First-principles data

Within DFT-r2SCAN, Ca2AsPO7 [Cm, #8] is found to have a maximum Pockels coefficient r_max of 1.24 pm/V, a maximum electro-optic figure of merit n³r of 5.66 pm/V and a max. EO figure of merit n³r/εr (εr parallel to the field) of 0.69 pm/V.
Within DFT-r2SCAN, Ga4SnO7 [Pmn21, #31] is found to have a maximum Pockels coefficient r_max of 2.59 pm/V, a maximum electro-optic figure of merit n³r of 17.0 pm/V and a max. EO figure of merit n³r/εr (εr parallel to the field) of 1.97 pm/V.
melilite-type Ba2ZnGe2O7 was studied in DFT-r2SCAN, where its maximum Pockels coefficient r_max equals 0.78 pm/V, its maximum electro-optic figure of merit n³r equals 4.36 pm/V and its max. EO figure of merit n³r/εr (εr parallel to the field) equals 0.46 pm/V.
Within DFT-r2SCAN, TiGeO4 [I-4m2, #119] is found to have a maximum Pockels coefficient r_max of 7.95 pm/V, a maximum electro-optic figure of merit n³r of 85.5 pm/V and a max. EO figure of merit n³r/εr (εr parallel to the field) of 4.97 pm/V.
ordered Hf0.5Zr0.5O2 [P-4m2, #115] was studied in DFT-r2SCAN, where its maximum Pockels coefficient r_max equals 0.88 pm/V, its maximum electro-optic figure of merit n³r equals 9.48 pm/V and its max. EO figure of merit n³r/εr (εr parallel to the field) equals 0.42 pm/V.
Within r2SCAN and r2SCAN+rVV10, YInSe2 [R3m, #160] is found to have a maximum Pockels coefficient r_max of 9.12 pm/V, a maximum electro-optic figure of merit n³r of 220 pm/V and a max. EO figure of merit n³r/εr (εr parallel to the field) of 9.10 pm/V.
Ta3SBr7 [Cm, #8] was studied in r2SCAN and r2SCAN+rVV10, where its maximum Pockels coefficient r_max equals 13.5 pm/V, its maximum electro-optic figure of merit n³r equals 128 pm/V and its max. EO figure of merit n³r/εr (εr parallel to the field) equals 27.0 pm/V.
Within DFT-r2SCAN, BaSr2MoN4 [Pmn21, #31] is found to have a maximum Pockels coefficient r_max of 6.58 pm/V, a maximum electro-optic figure of merit n³r of 74.5 pm/V and a max. EO figure of merit n³r/εr (εr parallel to the field) of 5.48 pm/V.
Within r2SCAN and r2SCAN+rVV10, GeSe2 [Fdd2, #43] is found to have a maximum Pockels coefficient r_max of 7.62 pm/V, a maximum electro-optic figure of merit n³r of 111 pm/V and a max. EO figure of merit n³r/εr (εr parallel to the field) of 14.3 pm/V.
Ag2SiO3 [P212121] was studied in DFT-r2SCAN, where its maximum Pockels coefficient r_max equals 0.32 pm/V, its maximum electro-optic figure of merit n³r equals 2.82 pm/V and its max. EO figure of merit n³r/εr (εr parallel to the field) equals 0.32 pm/V.
Mg2CdZnS4 [I-42m, #121] was studied in DFT-r2SCAN, where its maximum Pockels coefficient r_max equals 1.45 pm/V, its maximum electro-optic figure of merit n³r equals 14.1 pm/V and its max. EO figure of merit n³r/εr (εr parallel to the field) equals 1.89 pm/V.
W2MoSe6 [P-6m2, #187] was studied in r2SCAN and r2SCAN+rVV10, where its maximum Pockels coefficient r_max equals 0.27 pm/V, its maximum electro-optic figure of merit n³r equals 14.8 pm/V and its max. EO figure of merit n³r/εr (εr parallel to the field) equals 1.04 pm/V.
Sc2(SeO3)3·3H2O [R3c, #161] was studied in DFT-r2SCAN, where its maximum Pockels coefficient r_max equals 4.75 pm/V, its maximum electro-optic figure of merit n³r equals 25.8 pm/V and its max. EO figure of merit n³r/εr (εr parallel to the field) equals 3.28 pm/V.
Within DFT-r2SCAN, ordered Hg0.5Zn0.5S [P-4m2, #115] is found to have a maximum Pockels coefficient r_max of 11.4 pm/V, a maximum electro-optic figure of merit n³r of 216 pm/V and a max. EO figure of merit n³r/εr (εr parallel to the field) of 12.9 pm/V.
Within DFT-r2SCAN, Cu2O [I41/amd, #141] is found to have a maximum Pockels coefficient r_max of 0.00 pm/V, a maximum electro-optic figure of merit n³r of 0.00 pm/V and a max. EO figure of merit n³r/εr (εr parallel to the field) of 0.00 pm/V.
Na5Pr4Ge4O16F [I-4, #82] was studied in DFT-r2SCAN, where its maximum Pockels coefficient r_max equals 0.75 pm/V, its maximum electro-optic figure of merit n³r equals 4.24 pm/V and its max. EO figure of merit n³r/εr (εr parallel to the field) equals 0.26 pm/V.
Ba5(BO3)3Br [C2221] was studied in DFT-r2SCAN, where its maximum Pockels coefficient r_max equals 0.07 pm/V, its maximum electro-optic figure of merit n³r equals 0.41 pm/V and its max. EO figure of merit n³r/εr (εr parallel to the field) equals 0.03 pm/V.
SbSBr [Pnma, #62] was studied in r2SCAN+rVV10, where its maximum Pockels coefficient r_max equals 0.00 pm/V, its maximum electro-optic figure of merit n³r equals 0.00 pm/V and its max. EO figure of merit n³r/εr (εr parallel to the field) equals 0.00 pm/V.
Within r2SCAN and r2SCAN+rVV10, KNdGeS4 [P21, #4] is found to have a maximum Pockels coefficient r_max of 3.11 pm/V, a maximum electro-optic figure of merit n³r of 32.8 pm/V and a max. EO figure of merit n³r/εr (εr parallel to the field) of 2.95 pm/V.
GaVO4 [Pnc2, #30] was studied in DFT-r2SCAN, where its maximum Pockels coefficient r_max equals 13.8 pm/V, its maximum electro-optic figure of merit n³r equals 207 pm/V and its max. EO figure of merit n³r/εr (εr parallel to the field) equals 9.39 pm/V.
Within DFT-r2SCAN, SiO2 [I-42d, #122] is found to have a maximum Pockels coefficient r_max of 0.58 pm/V, a maximum electro-optic figure of merit n³r of 1.83 pm/V and a max. EO figure of merit n³r/εr (εr parallel to the field) of 0.49 pm/V.
Within DFT-r2SCAN, CuZn2AlS4 [I-42m, #121] is found to have a maximum Pockels coefficient r_max of 1.11 pm/V, a maximum electro-optic figure of merit n³r of 15.2 pm/V and a max. EO figure of merit n³r/εr (εr parallel to the field) of 1.83 pm/V.
Within DFT-r2SCAN, MgZnSnF6 [P312, #149] is found to have a maximum Pockels coefficient r_max of 0.60 pm/V, a maximum electro-optic figure of merit n³r of 2.61 pm/V and a max. EO figure of merit n³r/εr (εr parallel to the field) of 0.12 pm/V.
Within r2SCAN and r2SCAN+rVV10, MgCd2Se3 [Imm2, #44] is found to have a maximum Pockels coefficient r_max of 3.48 pm/V, a maximum electro-optic figure of merit n³r of 45.6 pm/V and a max. EO figure of merit n³r/εr (εr parallel to the field) of 5.33 pm/V.
Within DFT-r2SCAN, Ag2InBS4 [I-4, #82] is found to have a maximum Pockels coefficient r_max of 4.81 pm/V, a maximum electro-optic figure of merit n³r of 85.6 pm/V and a max. EO figure of merit n³r/εr (εr parallel to the field) of 8.60 pm/V.
Within r2SCAN and r2SCAN+rVV10, Cs2S3 [Cmc21, #36] is found to have a maximum Pockels coefficient r_max of 9.13 pm/V, a maximum electro-optic figure of merit n³r of 64.0 pm/V and a max. EO figure of merit n³r/εr (εr parallel to the field) of 9.86 pm/V.
Sr3La4O9 [Cc] was studied in DFT-r2SCAN, where its maximum Pockels coefficient r_max equals 3.96 pm/V, its maximum electro-optic figure of merit n³r equals 34.2 pm/V and its max. EO figure of merit n³r/εr (εr parallel to the field) equals 1.27 pm/V.
TaSb3O8 [Pc] was studied in DFT-r2SCAN, where its maximum Pockels coefficient r_max equals 5.50 pm/V, its maximum electro-optic figure of merit n³r equals 58.1 pm/V and its max. EO figure of merit n³r/εr (εr parallel to the field) equals 1.67 pm/V.
Within DFT-r2SCAN, RbBi(SCN)4 [P21212, #18] is found to have a maximum Pockels coefficient r_max of 8.59 pm/V, a maximum electro-optic figure of merit n³r of 64.5 pm/V and a max. EO figure of merit n³r/εr (εr parallel to the field) of 5.11 pm/V.
Within DFT-r2SCAN, MgZn2MoN4 [I-42m, #121] is found to have a maximum Pockels coefficient r_max of 3.27 pm/V, a maximum electro-optic figure of merit n³r of 51.8 pm/V and a max. EO figure of merit n³r/εr (εr parallel to the field) of 4.01 pm/V.
Within DFT-r2SCAN, ordered RuAs0.5P1.5 [Pm, #6] is found to have a maximum Pockels coefficient r_max of 1.22 pm/V, a maximum electro-optic figure of merit n³r of 98.0 pm/V and a max. EO figure of merit n³r/εr (εr parallel to the field) of 3.47 pm/V.
Al(OH)3 [P212121, #19] was studied in DFT-r2SCAN, where its maximum Pockels coefficient r_max equals 0.31 pm/V, its maximum electro-optic figure of merit n³r equals 1.40 pm/V and its max. EO figure of merit n³r/εr (εr parallel to the field) equals 0.21 pm/V.